When the reaction O-H* + Ru(EtCp)(dmpd) → O-Ru(EtCp)* + Hdmpd (Ru(EtCp)(dmpd) = (2,4-dimethylpentadienyl)(ethylcyclopentadienyl)ruthenium) on amorphous MoO3 with 4.1 OH per nm² (a model of molybdenum's native oxide) (1.46 nm² cell, gas at 10 Pa) is calculated with transition-state theory on optB88-vdW//r²SCAN+rVV10 (remark: r2SCAN+rVV10 missed its lab check on sticking probabilities; an electron probably moves on adsorption; an upper limit; from a constrained structure, not a true saddle; its electronic state is in doubt; one patch of a glass that a learned potential made; the adsorbed molecule is an ion; with estimated vibrations), the log10 of the net turnover frequency in s⁻¹ at 150 °C, neglecting competing reactions is -2.4, the log10 of the net turnover frequency in s⁻¹ at 250 °C, neglecting competing reactions is 0.7, the log10 of the net turnover frequency in s⁻¹ at 350 °C, neglecting competing reactions is 2.5 and the log10 of the net turnover frequency in s⁻¹ at 450 °C, neglecting competing reactions is 2.4. We ran transition-state theory on HSE06-D3(BJ)//r²SCAN+rVV10 on the reaction Ru(acac)3 → Ru(acac)2* + acac* (Ru(acac)3 = tris(acetylacetonato)ruthenium) on amorphous HfO2 with 6.7 OH per nm² (2.39 nm² cell, gas at 10 Pa) (remark: r2SCAN+rVV10 missed its lab check on sticking probabilities; a higher saddle may lie on the way; a lower path may exist; one patch of a glass that a learned potential made; the product can fall back, so it assumes a further step that takes 1 s; the saddle covers only part of the step; with estimated vibrations) and found that its log10 of the net turnover frequency in s⁻¹ at 150 °C, neglecting competing reactions is -10.5, its log10 of the net turnover frequency in s⁻¹ at 250 °C, neglecting competing reactions is -8.2, its log10 of the net turnover frequency in s⁻¹ at 350 °C, neglecting competing reactions is -9.4 and its log10 of the net turnover frequency in s⁻¹ at 450 °C, neglecting competing reactions is -10.5. We ran transition-state theory on HSE06-D3(BJ)//r²SCAN+rVV10 on the reaction Si-H* + Hf(MeCp)2Me(OMe) → Si-OMe* + HfH(MeCp)2Me (Hf(MeCp)2Me(OMe) = methoxo(methyl)bis(methylcyclopentadienyl)hafnium) on 4H-SiC(0001), with one H on each top Si atom (0.98 nm² cell, gas at 10 Pa) (remark: r2SCAN+rVV10 missed its lab check on sticking probabilities; a lower path may exist; on the hexagonally stacked one of this polytype's two terraces; with estimated vibrations) and found that its log10 of the net turnover frequency in s⁻¹ at 150 °C, neglecting competing reactions is -25.8, its log10 of the net turnover frequency in s⁻¹ at 250 °C, neglecting competing reactions is -21.9, its log10 of the net turnover frequency in s⁻¹ at 350 °C, neglecting competing reactions is -19.2 and its log10 of the net turnover frequency in s⁻¹ at 450 °C, neglecting competing reactions is -17.3. We ran transition-state theory on HSE06-D3(BJ)//r²SCAN+rVV10 on the reaction Cl* + Hf(MeCp)2Me(OMe) → OMe* + Hf(MeCp)2MeCl (Hf(MeCp)2Me(OMe) = methoxo(methyl)bis(methylcyclopentadienyl)hafnium) on alpha-cristobalite SiO₂(101) with a surface Cl concentration of 4.9 atoms nm⁻² (1.63 nm² periodic slab, gas held at 10 Pa) (remark: r2SCAN+rVV10 missed its lab check on sticking probabilities; a higher saddle may lie on the way; an unconfirmed saddle; from a constrained structure, not a true saddle) and found that its log10 of the net turnover frequency in s⁻¹ at 150 °C, neglecting competing reactions is -7.7, its log10 of the net turnover frequency in s⁻¹ at 250 °C, neglecting competing reactions is -7.0, its log10 of the net turnover frequency in s⁻¹ at 350 °C, neglecting competing reactions is -6.6 and its log10 of the net turnover frequency in s⁻¹ at 450 °C, neglecting competing reactions is -6.2. We ran transition-state theory on rev-vdW-DF2//r²SCAN+rVV10 on the reaction Co(C5H5)* + H2 → CoH(C5H5)* + H* (with that H on an atom that held the fragment) on amorphous Al2O3 with 7.2 OH per nm², carrying the product of O-H* + CoCp2 → O-Co(C5H5)* + CpH (1.11 nm² cell, gas at 10 Pa) (remark: not checked against measurements; includes a rearrangement of the surface; its electronic state is in doubt; one patch of a glass that a learned potential made; the precursor's own reaction is doubtful; the product can fall back, so it assumes a further step that takes 1 s; the product is barely a minimum; the reference surface isn't in its lowest form; the slab has a lower form; with estimated vibrations) and found that its log10 of the net turnover frequency in s⁻¹ at 150 °C, neglecting competing reactions is -15.6, its log10 of the net turnover frequency in s⁻¹ at 250 °C, neglecting competing reactions is -15.0, its log10 of the net turnover frequency in s⁻¹ at 350 °C, neglecting competing reactions is -14.5 and its log10 of the net turnover frequency in s⁻¹ at 450 °C, neglecting competing reactions is -14.2. When the reaction [C5H14NSi]* + HfCp2Me2 → Me* + [C5H14NSi]Hf(C5H5)2Me* (HfCp2Me2 = bis(cyclopentadienyl)dimethylhafnium) at a full inhibitor layer of (dimethylamino)trimethylsilane (bound by SiMe3(NMe2) → SiC5H14N* + ½ H2; 1.9 per nm²) on bare Ru(0001) surface (1.57 nm² periodic slab, gas held at 10 Pa) is calculated with transition-state theory on r²SCAN+rVV10 (remark: not checked against measurements; from a constrained structure, not a true saddle; the product can fall back, so it assumes a further step that takes 1 s; with estimated vibrations), the log10 of the net turnover frequency in s⁻¹ at 150 °C, neglecting competing reactions is -14.8, the log10 of the net turnover frequency in s⁻¹ at 250 °C, neglecting competing reactions is -14.7 and the log10 of the net turnover frequency in s⁻¹ at 350 °C, neglecting competing reactions is -14.7. We ran transition-state theory on optB88-vdW//r²SCAN+rVV10 on the reaction Hf(NMe2)4 → Hf(NMe2)3* + NMe2* (Hf(NMe2)4 = tetrakis(dimethylamido)hafnium) at a full inhibitor layer of 3-hexyne (bound by hexyne → C6H9* + ½ H2; 3.2 per nm²), less one molecule per cell, on clean distorted cubic-phase TaN(100) (1.54 nm² periodic slab, gas held at 10 Pa) (remark: not checked against measurements; from a constrained structure, not a true saddle; its electronic state is in doubt; the ideal slab's distortion is peculiar to this cell; the product can fall back, so it assumes a further step that takes 1 s; with estimated vibrations) and found that its log10 of the net turnover frequency in s⁻¹ at 150 °C, neglecting competing reactions is -19.9, its log10 of the net turnover frequency in s⁻¹ at 250 °C, neglecting competing reactions is -20.3 and its log10 of the net turnover frequency in s⁻¹ at 350 °C, neglecting competing reactions is -20.6. We ran transition-state theory on optB88-vdW//r²SCAN+rVV10 on the reaction [C4H9S]* + HfCl4 → Cl* + [C4H9S]HfCl3 at a full inhibitor layer of butanethiol (bound by BuSH → C4H9S* + ½ H2; 7.0 per nm²), less one molecule per cell, on bare Rh(111) surface (0.99 nm² periodic slab, gas held at 10 Pa) (remark: not checked against measurements; a higher saddle may lie on the way; from a constrained structure, not a true saddle; its electronic state is in doubt; r2SCAN+rVV10's magnetism here may be an artefact; the reference layer relaxed to a lower form; the separated products may be too high; with estimated vibrations) and found that its log10 of the net turnover frequency in s⁻¹ at 150 °C, neglecting competing reactions is -31.8, its log10 of the net turnover frequency in s⁻¹ at 250 °C, neglecting competing reactions is -25.9 and its log10 of the net turnover frequency in s⁻¹ at 350 °C, neglecting competing reactions is -21.8. When the reaction C2F3O2* → CF3* + CO2 at a full inhibitor layer of CF3COOH (bound by CF3COOH → C2O2F3* + ½ H2; 5.6 per nm²) on bare TiN(100) (1.78 nm² cell) is calculated with transition-state theory on r²SCAN+rVV10 (remark: this method missed its lab check on layers' densities and losses; a higher saddle may lie on the way; faster ways of decomposing weren't searched; the loss may only thin the layer; with estimated vibrations), the log10 of the net turnover frequency in s⁻¹ at 150 °C, neglecting competing reactions is -22.3, the log10 of the net turnover frequency in s⁻¹ at 250 °C, neglecting competing reactions is -15.5, the log10 of the net turnover frequency in s⁻¹ at 350 °C, neglecting competing reactions is -10.9 and the log10 of the net turnover frequency in s⁻¹ at 450 °C, neglecting competing reactions is -7.5. When the reaction Ru(PhEt)(Et-chd) → Ru(PhEt)* + Et-chd (Ru(PhEt)(Et-chd) = (1-ethyl-1,4-cyclohexadiene)(ethylbenzene)ruthenium) on amorphous Si₂N₂O substrate exposing 1.7 NH₂, 3.4 OH and 3.4 NH sites per square nanometer (1.18 nm² periodic slab, gas held at 10 Pa) is calculated with transition-state theory on HSE06-D3(BJ)//r²SCAN+rVV10 (remark: r2SCAN+rVV10 missed its lab check on sticking probabilities; a lower path may exist; an upper limit; from a constrained structure, not a true saddle; its edge-sharing tetrahedra may be unusually reactive; one patch of a glass that a learned potential made; the slab has a lower form; with estimated vibrations), the log10 of the net turnover frequency in s⁻¹ at 150 °C, neglecting competing reactions is -20.1, the log10 of the net turnover frequency in s⁻¹ at 250 °C, neglecting competing reactions is -16.6, the log10 of the net turnover frequency in s⁻¹ at 350 °C, neglecting competing reactions is -14.3 and the log10 of the net turnover frequency in s⁻¹ at 450 °C, neglecting competing reactions is -12.6. When the reaction [C4H9S]* + Ru(EtCp)2 → EtCp* + [C4H9S]Ru(EtCp) (Ru(EtCp)2 = bis(ethylcyclopentadienyl)ruthenium) at a full inhibitor layer of butanethiol (bound by BuSH → C4H9S* + ½ H2; 6.1 per nm²) on bare W(110) surface (1.48 nm² periodic slab, gas held at 10 Pa) is calculated with transition-state theory on rev-vdW-DF2//r²SCAN+rVV10 (remark: not checked against measurements; an inhibitor lifts off the surface, over an unknown barrier; from a constrained structure, not a true saddle; its electronic state is in doubt; the final products' energy is unknown; with estimated vibrations), the log10 of the net turnover frequency in s⁻¹ at 150 °C, neglecting competing reactions is -94.3, the log10 of the net turnover frequency in s⁻¹ at 250 °C, neglecting competing reactions is -76.6 and the log10 of the net turnover frequency in s⁻¹ at 350 °C, neglecting competing reactions is -64.6. We ran transition-state theory on ωB97M-V//r²SCAN+rVV10 on the reaction N-H* + Ru(C6H6)(chd) → N-Ru(chd)(C6H6·H)* (Ru(C6H6)(chd) = (benzene)(1,3-cyclohexadiene)ruthenium) on OH- and NH-terminated β-Si₃N₄(0001) (6.0 OH/nm², 6.0 NH/nm²) (1.50 nm² periodic slab, gas held at 10 Pa) (remark: r2SCAN+rVV10 missed its lab check on sticking probabilities; a lower path may exist; a structure isn't fully relaxed; other bonds change too; the path runs on past a lower product; the product can fall back, so it assumes a further step that takes 1 s; the saddle may be that of another motion; the slab has a lower form; with estimated vibrations) and found that its log10 of the net turnover frequency in s⁻¹ at 150 °C, neglecting competing reactions is -44.3, its log10 of the net turnover frequency in s⁻¹ at 250 °C, neglecting competing reactions is -38.7, its log10 of the net turnover frequency in s⁻¹ at 350 °C, neglecting competing reactions is -34.9 and its log10 of the net turnover frequency in s⁻¹ at 450 °C, neglecting competing reactions is -32.1. When the reaction Ru(acac)2* + H2 → RuH(acac)* + Hacac on amorphous TiO2 with 4.1 OH per nm², carrying the product of O-H* + Ru(acac)3 → O-Ru(acac)2* + Hacac (1.46 nm² cell, gas at 10 Pa) is calculated with transition-state theory on r²SCAN+rVV10 (remark: not checked against measurements; one patch of a glass that a learned potential made; the precursor's own reaction is doubtful; the saddle covers only part of the step), the log10 of the net turnover frequency in s⁻¹ at 150 °C, neglecting competing reactions is -13.3, the log10 of the net turnover frequency in s⁻¹ at 250 °C, neglecting competing reactions is -10.1, the log10 of the net turnover frequency in s⁻¹ at 350 °C, neglecting competing reactions is -8.0 and the log10 of the net turnover frequency in s⁻¹ at 450 °C, neglecting competing reactions is -6.4. When the reaction HfCp(NMe2)3 → C11H22HfN3* + H* (by C-H scission; HfCp(NMe2)3 = (cyclopentadienyl)tris(dimethylamido)hafnium) at a full inhibitor layer of thiophene (bound by thiophene → C4H3S* + ½ H2; 4.7 per nm²) on bare Cu(111) surface (1.48 nm² periodic slab, gas held at 10 Pa) is calculated with transition-state theory on optB88-vdW//r²SCAN+rVV10 (remark: not checked against measurements; a product has no bond to the surface, and might desorb; assumes that the H is carried off; with estimated vibrations), the log10 of the net turnover frequency in s⁻¹ at 150 °C, neglecting competing reactions is -15.8, the log10 of the net turnover frequency in s⁻¹ at 250 °C, neglecting competing reactions is -13.3 and the log10 of the net turnover frequency in s⁻¹ at 350 °C, neglecting competing reactions is -11.5. When the reaction [C2H5O]* + Hf(NMe2)4 → NMe2* + [C2H5O]Hf(NMe2)3 (Hf(NMe2)4 = tetrakis(dimethylamido)hafnium) at a full inhibitor layer of ethanol (bound by EtOH → C2H5O* + H*; 5.1 per nm²), less one molecule per cell, on clean TiSi₂(001) with the C54 structure (1.57 nm² periodic slab, gas held at 10 Pa) is calculated with transition-state theory on r²SCAN+rVV10 (remark: not checked against measurements; a lower path may exist; from a constrained structure, not a true saddle; other bonds change too; the slab has a lower form; with estimated vibrations), the log10 of the net turnover frequency in s⁻¹ at 150 °C, neglecting competing reactions is -18.9, the log10 of the net turnover frequency in s⁻¹ at 250 °C, neglecting competing reactions is -16.6 and the log10 of the net turnover frequency in s⁻¹ at 350 °C, neglecting competing reactions is -15.1. We ran transition-state theory on rev-vdW-DF2//r²SCAN+rVV10 on the reaction Mo(CO)6 → Mo(CO)5* + CO* at a full inhibitor layer of diethyl sulfide (bound by Et2S → C2H5S* + C2H5*; 2.6 per nm²) on bare Mo(110) surface (1.54 nm² periodic slab, gas held at 10 Pa) (remark: not checked against measurements; from a constrained structure, not a true saddle; other bonds change too; the inhibitors move aside, over an unknown barrier; the top may be a constrained point on the way into the layer; with estimated vibrations) and found that its log10 of the net turnover frequency in s⁻¹ at 150 °C, neglecting competing reactions is -15.2, its log10 of the net turnover frequency in s⁻¹ at 250 °C, neglecting competing reactions is -12.9 and its log10 of the net turnover frequency in s⁻¹ at 350 °C, neglecting competing reactions is -11.4. We ran transition-state theory on r²SCAN+rVV10 on the reaction HfCl4 → HfCl3* + Cl* on bare tetragonal W₂N(001) in the β-Mo₂N structure (1.46 nm² periodic slab, gas held at 10 Pa) (remark: this method missed its lab check on sticking probabilities; a structure isn't fully relaxed; the product can fall back, so it assumes a further step that takes 1 s; the slab has a lower form) and found that its log10 of the net turnover frequency in s⁻¹ at 150 °C, neglecting competing reactions is -8.0, its log10 of the net turnover frequency in s⁻¹ at 250 °C, neglecting competing reactions is -6.3, its log10 of the net turnover frequency in s⁻¹ at 350 °C, neglecting competing reactions is -5.1 and its log10 of the net turnover frequency in s⁻¹ at 450 °C, neglecting competing reactions is -4.3. We ran transition-state theory on HSE06-D3(BJ)//r²SCAN+rVV10 on the reaction Ru(tmm)(CO)3 → C7H5O3Ru* + H* (by C-H scission, and then H2O leaves to the gas; Ru(tmm)(CO)3 = tricarbonyl(trimethylenemethane)ruthenium) at a full inhibitor layer of butylphosphonic acid (bound by BuPO3H2 → PC4H10O3* + H*; 2.8 per nm²), less one molecule per cell, on OH-terminated wz-CoO(0001), 5.7 bridge-bonded OH per nm², a model for cobalt's native oxide (1.40 nm² periodic slab, gas held at 10 Pa) (remark: not checked against measurements; from a constrained structure, not a true saddle; the highest top is that of the by-product's leaving; the true top may be higher; with estimated vibrations) and found that its log10 of the net turnover frequency in s⁻¹ at 150 °C, neglecting competing reactions is -12.1, its log10 of the net turnover frequency in s⁻¹ at 250 °C, neglecting competing reactions is -10.0 and its log10 of the net turnover frequency in s⁻¹ at 350 °C, neglecting competing reactions is -8.5. When the reaction Ru(chd)(CO)3 → Ru(CO)3* + chd* (Ru(chd)(CO)3 = tricarbonyl(1,3-cyclohexadiene)ruthenium) on bare Co(0001) surface (0.84 nm² periodic slab, gas held at 10 Pa) is calculated with transition-state theory on optB88-vdW//r²SCAN+rVV10 (remark: r2SCAN+rVV10 missed its lab check on sticking probabilities; crowded by its periodic images; from a constrained structure, not a true saddle; the product can fall back, so it assumes a further step that takes 1 s; with estimated vibrations), the log10 of the net turnover frequency in s⁻¹ at 150 °C, neglecting competing reactions is 2.5, the log10 of the net turnover frequency in s⁻¹ at 250 °C, neglecting competing reactions is 3.1, the log10 of the net turnover frequency in s⁻¹ at 350 °C, neglecting competing reactions is 2.9 and the log10 of the net turnover frequency in s⁻¹ at 450 °C, neglecting competing reactions is 2.7. We ran transition-state theory on r²SCAN+rVV10 on the reaction O-H* + Ru(EtCp)2 → O-Ru(EtCp)* + EtCpH (Ru(EtCp)2 = bis(ethylcyclopentadienyl)ruthenium) at a full inhibitor layer of butanethiol (bound by BuSH + OH* → C4H9S* + H2O; 3.8 per nm²), less one molecule per cell, on model Ru native oxide: disordered RuO₂ overlayer on Ru(0001), 3.8 OH per nm² (1.57 nm² periodic slab, gas held at 10 Pa) (remark: not checked against measurements; a spectator ligand has slipped on or left its metal; an unconfirmed saddle; its electronic state is in doubt; one patch of a glass that a learned potential made; the reference layer relaxed to a lower form; with estimated vibrations) and found that its log10 of the net turnover frequency in s⁻¹ at 150 °C, neglecting competing reactions is -35.1, its log10 of the net turnover frequency in s⁻¹ at 250 °C, neglecting competing reactions is -28.7 and its log10 of the net turnover frequency in s⁻¹ at 350 °C, neglecting competing reactions is -24.4.